DFT results

| Formula | Space group | Functional | Elastic constant C44 [GPa] | Poisson's ratio (Hill average) | Longitudinal speed of sound in a polycrystal [km/s] | Transverse speed of sound in a polycrystal [km/s] | Elastic Debye temperature [K] |
|---|---|---|---|---|---|---|---|
| Nb-Ru-Sn compound Nb2Ru3Sn2 | R3m, no. 160 | MACE-MPA-0 (machine-learned potential) | 67.27 | 0.334 | 5.715 | 2.857 | 366.6 |
| Pd-Cd compound Pd5Cd | P4/mmm, no. 123 | PET-OMat-S (machine-learned potential) | 74.60 | 0.370 | 4.199 | 1.907 | 253.7 |